At the GGA-PBEsol level, SrOs2P2 (I4/mmm) (r2SCAN structure) shows a ballistic-limit conductance per cross-sectional area, current crossing the (001) plane of 0.310 ×10¹⁵ S/m², a ballistic-limit conductance per cross-sectional area, current crossing the (100) plane of 0.392 ×10¹⁵ S/m², a ballistic-limit conductance per cross-sectional area, current crossing the (110) plane of 0.372 ×10¹⁵ S/m², a ballistic-limit conductance per cross-sectional area, current crossing the (101) plane of 0.389 ×10¹⁵ S/m² and a ballistic-limit conductance per cross-sectional area, current crossing the (111) plane of 0.369 ×10¹⁵ S/m².

According to GGA-PBEsol, KHgAs (P63/mmc) (r2SCAN structure) (remark: without dispersion, so weakly bound layers or chains may lie too far apart; its Fermi surface is small, so slight doping could change this greatly; it has a gap, or nearly one, in some functional, so may be no metal) has a ballistic-limit conductance per cross-sectional area, current crossing the (0001) plane of 0.00467 ×10¹⁵ S/m², a ballistic-limit conductance per cross-sectional area, current crossing the (10-10) plane of 0.0237 ×10¹⁵ S/m², a ballistic-limit conductance per cross-sectional area, current crossing the (11-20) plane of 0.0238 ×10¹⁵ S/m² and a ballistic-limit conductance per cross-sectional area, current crossing the (10-11) plane of 0.0221 ×10¹⁵ S/m².

According to r²SCAN + SOC, Rb2Au3 (Immm) (r2SCAN structure, axes a < b < c) has a ballistic-limit conductance per cross-sectional area, current crossing the (111) plane of 0.291 ×10¹⁵ S/m².

According to GGA-PBEsol, SrPtIn4 (Cmcm) (r2SCAN structure, axes a < c < b) has a ballistic-limit conductance per cross-sectional area, current crossing the (111) plane of 0.467 ×10¹⁵ S/m².

At the r²SCAN + SOC level, MgCu4In (F-43m) (r2SCAN structure) shows a ballistic-limit conductance per cross-sectional area, current crossing the (001) plane of 0.840 ×10¹⁵ S/m², a ballistic-limit conductance per cross-sectional area, current crossing the (110) plane of 0.884 ×10¹⁵ S/m² and a ballistic-limit conductance per cross-sectional area, current crossing the (111) plane of 0.847 ×10¹⁵ S/m².

According to HSE06 hybrid DFT, MoCo2B4 (Immm) (r2SCAN structure, axes a < b < c) has a ballistic-limit conductance per cross-sectional area, current crossing the (111) plane of 0.581 ×10¹⁵ S/m².

According to r2SCAN meta-GGA, ScNi (Pm-3m) (remark: not checked against measurements) has a ballistic-limit conductance per cross-sectional area, current crossing the (001) plane of 0.925 ×10¹⁵ S/m², a ballistic-limit conductance per cross-sectional area, current crossing the (110) plane of 1.05 ×10¹⁵ S/m², a ballistic-limit conductance per cross-sectional area, current crossing the (111) plane of 1.11 ×10¹⁵ S/m² and a direction-averaged specific Sharvin conductance of 1.04 ×10¹⁵ S/m².

According to r2SCAN meta-GGA, La2NiGa10 (I4/mmm) (r2SCAN structure) has a ballistic-limit conductance per cross-sectional area, current crossing the (001) plane of 0.144 ×10¹⁵ S/m², a ballistic-limit conductance per cross-sectional area, current crossing the (100) plane of 0.309 ×10¹⁵ S/m², a ballistic-limit conductance per cross-sectional area, current crossing the (110) plane of 0.290 ×10¹⁵ S/m², a ballistic-limit conductance per cross-sectional area, current crossing the (101) plane of 0.306 ×10¹⁵ S/m² and a ballistic-limit conductance per cross-sectional area, current crossing the (111) plane of 0.289 ×10¹⁵ S/m².

At the r2SCAN meta-GGA level, MgIn3 (Pm-3m) (remark: not checked against measurements) shows a ballistic-limit conductance per cross-sectional area, current crossing the (001) plane of 0.767 ×10¹⁵ S/m², a ballistic-limit conductance per cross-sectional area, current crossing the (110) plane of 0.782 ×10¹⁵ S/m², a ballistic-limit conductance per cross-sectional area, current crossing the (111) plane of 0.764 ×10¹⁵ S/m² and a direction-averaged specific Sharvin conductance of 0.774 ×10¹⁵ S/m².

At the HSE06 hybrid DFT level, SrPd2As2 (I4/mmm) (r2SCAN structure) shows a ballistic-limit conductance per cross-sectional area, current crossing the (001) plane of 0.572 ×10¹⁵ S/m², a ballistic-limit conductance per cross-sectional area, current crossing the (100) plane of 0.461 ×10¹⁵ S/m², a ballistic-limit conductance per cross-sectional area, current crossing the (110) plane of 0.457 ×10¹⁵ S/m², a ballistic-limit conductance per cross-sectional area, current crossing the (101) plane of 0.476 ×10¹⁵ S/m² and a ballistic-limit conductance per cross-sectional area, current crossing the (111) plane of 0.464 ×10¹⁵ S/m².

According to HSE06 hybrid DFT, Ca3Ir4Ge4 (I-43m) (r2SCAN structure) has a ballistic-limit conductance per cross-sectional area, current crossing the (001) plane of 0.263 ×10¹⁵ S/m², a ballistic-limit conductance per cross-sectional area, current crossing the (110) plane of 0.268 ×10¹⁵ S/m² and a ballistic-limit conductance per cross-sectional area, current crossing the (111) plane of 0.269 ×10¹⁵ S/m².

According to LAK, CsCl-type YTl (Pm-3m) (r2SCAN structure) has a ballistic-limit conductance per cross-sectional area, current crossing the (001) plane of 0.355 ×10¹⁵ S/m², a ballistic-limit conductance per cross-sectional area, current crossing the (110) plane of 0.377 ×10¹⁵ S/m² and a ballistic-limit conductance per cross-sectional area, current crossing the (111) plane of 0.374 ×10¹⁵ S/m².

At the LAK level, LaHg3 (P63/mmc) (r2SCAN structure) shows a ballistic-limit conductance per cross-sectional area, current crossing the (0001) plane of 0.490 ×10¹⁵ S/m², a ballistic-limit conductance per cross-sectional area, current crossing the (10-10) plane of 0.482 ×10¹⁵ S/m², a ballistic-limit conductance per cross-sectional area, current crossing the (11-20) plane of 0.489 ×10¹⁵ S/m² and a ballistic-limit conductance per cross-sectional area, current crossing the (10-11) plane of 0.480 ×10¹⁵ S/m².

According to HSE06 hybrid DFT, YRhSi (Pnma) (r2SCAN structure, axes b < a < c) has a ballistic-limit conductance per cross-sectional area, current crossing the (001) plane of 0.237 ×10¹⁵ S/m², a ballistic-limit conductance per cross-sectional area, current crossing the (100) plane of 0.245 ×10¹⁵ S/m², a ballistic-limit conductance per cross-sectional area, current crossing the (010) plane of 0.368 ×10¹⁵ S/m², a ballistic-limit conductance per cross-sectional area, current crossing the (110) plane of 0.347 ×10¹⁵ S/m², a ballistic-limit conductance per cross-sectional area, current crossing the (101) plane of 0.257 ×10¹⁵ S/m² and a ballistic-limit conductance per cross-sectional area, current crossing the (011) plane of 0.361 ×10¹⁵ S/m².

At the LAK level, Sr2N (R-3m) (r2SCAN structure) (remark: without dispersion, so weakly bound layers or chains may lie too far apart) shows a ballistic-limit conductance per cross-sectional area, current crossing the (0001) plane of 0.0717 ×10¹⁵ S/m², a ballistic-limit conductance per cross-sectional area, current crossing the (10-10) plane of 0.249 ×10¹⁵ S/m², a ballistic-limit conductance per cross-sectional area, current crossing the (11-20) plane of 0.251 ×10¹⁵ S/m² and a ballistic-limit conductance per cross-sectional area, current crossing the (10-11) plane of 0.247 ×10¹⁵ S/m².

According to r²SCAN + SOC, Mo3Re2C (P4132) (r2SCAN structure) has a ballistic-limit conductance per cross-sectional area, current crossing the (001) plane of 0.346 ×10¹⁵ S/m², a ballistic-limit conductance per cross-sectional area, current crossing the (110) plane of 0.327 ×10¹⁵ S/m² and a ballistic-limit conductance per cross-sectional area, current crossing the (111) plane of 0.328 ×10¹⁵ S/m².

At the r2SCAN meta-GGA level, BaPb3 (R-3m) (r2SCAN structure) shows a ballistic-limit conductance per cross-sectional area, current crossing the (0001) plane of 0.490 ×10¹⁵ S/m², a ballistic-limit conductance per cross-sectional area, current crossing the (10-10) plane of 0.264 ×10¹⁵ S/m², a ballistic-limit conductance per cross-sectional area, current crossing the (11-20) plane of 0.260 ×10¹⁵ S/m² and a ballistic-limit conductance per cross-sectional area, current crossing the (10-11) plane of 0.273 ×10¹⁵ S/m².

According to r²SCAN + SOC, CaCdSn (P-62m) (r2SCAN structure) has a ballistic-limit conductance per cross-sectional area, current crossing the (0001) plane of 0.0433 ×10¹⁵ S/m², a ballistic-limit conductance per cross-sectional area, current crossing the (10-10) plane of 0.0608 ×10¹⁵ S/m², a ballistic-limit conductance per cross-sectional area, current crossing the (11-20) plane of 0.0616 ×10¹⁵ S/m² and a ballistic-limit conductance per cross-sectional area, current crossing the (10-11) plane of 0.0532 ×10¹⁵ S/m².

According to LAK, ZrPdSi (Pnma) (r2SCAN structure, axes b < a < c) (remark: its Fermi surface is small, so slight doping could change this greatly) has a ballistic-limit conductance per cross-sectional area, current crossing the (001) plane of 0.0435 ×10¹⁵ S/m², a ballistic-limit conductance per cross-sectional area, current crossing the (100) plane of 0.0450 ×10¹⁵ S/m², a ballistic-limit conductance per cross-sectional area, current crossing the (010) plane of 0.0571 ×10¹⁵ S/m², a ballistic-limit conductance per cross-sectional area, current crossing the (110) plane of 0.0558 ×10¹⁵ S/m², a ballistic-limit conductance per cross-sectional area, current crossing the (101) plane of 0.0437 ×10¹⁵ S/m² and a ballistic-limit conductance per cross-sectional area, current crossing the (011) plane of 0.0543 ×10¹⁵ S/m².

According to r²SCAN + SOC, Ca3Ir4Si4 (I-43m) (r2SCAN structure) has a ballistic-limit conductance per cross-sectional area, current crossing the (001) plane of 0.205 ×10¹⁵ S/m², a ballistic-limit conductance per cross-sectional area, current crossing the (110) plane of 0.212 ×10¹⁵ S/m² and a ballistic-limit conductance per cross-sectional area, current crossing the (111) plane of 0.214 ×10¹⁵ S/m².

According to HSE06 hybrid DFT, Y3Cu4Ge4 (Immm) (r2SCAN structure, axes a < b < c) has a ballistic-limit conductance per cross-sectional area, current crossing the (111) plane of 0.285 ×10¹⁵ S/m².

At the GGA-PBEsol level, BiPtTe (P213) (r2SCAN structure) (remark: without dispersion, so weakly bound layers or chains may lie too far apart) shows a ballistic-limit conductance per cross-sectional area, current crossing the (001) plane of 0.407 ×10¹⁵ S/m², a ballistic-limit conductance per cross-sectional area, current crossing the (110) plane of 0.380 ×10¹⁵ S/m² and a ballistic-limit conductance per cross-sectional area, current crossing the (111) plane of 0.383 ×10¹⁵ S/m².

According to HSE06 hybrid DFT, La2Zn5Sn (Cmcm) (r2SCAN structure, axes a < c < b) has a ballistic-limit conductance per cross-sectional area, current crossing the (001) plane of 0.270 ×10¹⁵ S/m², a ballistic-limit conductance per cross-sectional area, current crossing the (100) plane of 0.346 ×10¹⁵ S/m², a ballistic-limit conductance per cross-sectional area, current crossing the (010) plane of 0.189 ×10¹⁵ S/m², a ballistic-limit conductance per cross-sectional area, current crossing the (110) plane of 0.338 ×10¹⁵ S/m², a ballistic-limit conductance per cross-sectional area, current crossing the (101) plane of 0.332 ×10¹⁵ S/m² and a ballistic-limit conductance per cross-sectional area, current crossing the (011) plane of 0.256 ×10¹⁵ S/m².

At the r²SCAN + SOC level, SrPdGa3 (Cmcm) (r2SCAN structure, axes c < a < b) shows a ballistic-limit conductance per cross-sectional area, current crossing the (001) plane of 0.364 ×10¹⁵ S/m², a ballistic-limit conductance per cross-sectional area, current crossing the (100) plane of 0.354 ×10¹⁵ S/m², a ballistic-limit conductance per cross-sectional area, current crossing the (010) plane of 0.288 ×10¹⁵ S/m², a ballistic-limit conductance per cross-sectional area, current crossing the (110) plane of 0.347 ×10¹⁵ S/m², a ballistic-limit conductance per cross-sectional area, current crossing the (101) plane of 0.362 ×10¹⁵ S/m² and a ballistic-limit conductance per cross-sectional area, current crossing the (011) plane of 0.357 ×10¹⁵ S/m².